We ran r2SCAN+rVV10 on monoclinic AuO [C2/m] and found that its bulk modulus is 62 GPa.
When a Ni atom occupying a Ga lattice site (Ni_Ga) in monoclinic Ga2O3 is calculated with r2SCAN, against HSE06's band edges, the defect's donor level, below the conduction-band bottom is 2.56 eV, the defect's acceptor level, above the valence-band top is 2.27 eV and the defect's deepest level, from the nearer band edge is 1.91 eV.
We ran r2SCAN+rVV10 on monoclinic Mn2RhTe6 [C2/m] (remark: the magnetic order is undecided) and found that its magnetic moment is 0.00 μB per atom.
When orthorhombic ScRhZn [Pnma] is calculated with r²SCAN, the volume is 16.6 Å³ per atom.
When Co on Al's site in wurtzite AlN [P63mc] is calculated with the study of a defect (r2SCAN, against HSE06's band edges), the defect's formation energy in mid-gap, under the growth that favours it is 2.25 eV.
We ran r²SCAN on the (121) facet of tetragonal Ag16Mg7CdGe8O32 [I-4] and found that its surface energy is 1.04 J/m².
We ran r2SCANh on La7HoAg8O16 [P-1] and found that its density is 6.18 g/cm³ and its energy above competing phases is 7 meV/atom.
We ran r²SCAN on hexagonal AlZr6N4 [P6_3/mmc] and found that its shear modulus is 118 GPa and its Young's modulus is 293 GPa.
We ran DD-RSH-CAM, as a correction to r2SCAN+rVV10 on the (110) facet of tetragonal Al2TeSe2 [I4_1md] and found that its ionisation energy by DD-RSH-CAM is 6.29 eV and its electron affinity by DD-RSH-CAM is 2.51 eV.
We ran r²SCAN on orthorhombic PtSnS [Pca2_1] and found that its shear modulus is 68 GPa and its Young's modulus is 172 GPa.
We ran vdW-DF3-opt2 on monoclinic Y2Cl3 [C2/m] and found that its density is 3.73 g/cm³ and its energy above competing phases is -57 meV/atom.
We ran r2SCAN+rVV10 on the (112) surface of AgBi3 [Imm2] (remark: perhaps lowered by a distortion) and found that its surface energy is 0.49 J/m².
We ran r2SCAN with the RPA's correction on δ-Ni2Si and found that its mean energy of a set of vacancies with the RPA's correction is 0.75 eV.
We ran GGA-PBEsol on ZrVGe [I4/mmm] and found that its density is 7.23 g/cm³, its energy above competing phases is 11 meV/atom and its states at Fermi level is 0.53 per eV per atom.
When zinc-blende BeS is calculated with DD-RSH-CAM, the calculated excess of the least direct gap over the band gap by DD-RSH-CAM is 2.77 eV.
We ran r2SCAN+U on triclinic Ba15Cu8CoO24 [P1] and found that its formation energy is -2.13 eV per atom.
When the (11-1) facet of monoclinic MgZn3O4 [Cm] is calculated with HSE06, as a correction to r2SCAN+rVV10 (remark: from the mean of two faces 0.8 eV apart), the ionisation energy by HSE06 is 6.78 eV and the electron affinity by HSE06 is 3.68 eV.
When an Ag atom occupying a Sn lattice site (Ag_Sn) in rhombohedral SnGe7Te8 [R3m] is calculated with the study of a defect (r2SCAN+rVV10, against HSE06's band edges), the defect's formation energy in mid-gap, under the growth that favours it is -0.35 eV.
When orthorhombic Ce3CuSi2 [Pnma] is calculated with r2SCAN+rVV10, the shear modulus is 45 GPa and the Young's modulus is 106 GPa.
We ran the study of a defect (r2SCAN+rVV10, against HSE06's band edges, with one trapped carrier's self-interaction removed) on a Sb atom occupying a Se lattice site (Sb_Se) in cubic Cd4Te3Se [P-43m] and found that its defect's formation energy in mid-gap, under the growth that favours it is 0.71 eV.
We ran r2SCANh on tetragonal Ba24SnGe7O40 [I-4m2] and found that its magnetic moment is 0.00 μB per atom.
We ran band alignment (HSE06, as a correction to r2SCAN+rVV10) on the (0001) surface of K2Sn2O3 [R-3m] (remark: the crystal distorts in a learned potential) and found that its margin for making hydrogen at pH 7 by HSE06 is 2.89 eV, its margin for making oxygen at pH 7 by HSE06 is -2.58 eV and its limiting margin for splitting neutral water by HSE06 at the most stable face is -2.58 eV.
We ran r²SCAN on Fe2Co3Ge [P-3m1] and found that its magnetic moment is 1.83 μB per atom.
We ran r²SCAN on hexagonal Zr5ZnSn3 [P6_3/mcm] and found that its volume is 21.3 Å³ per atom.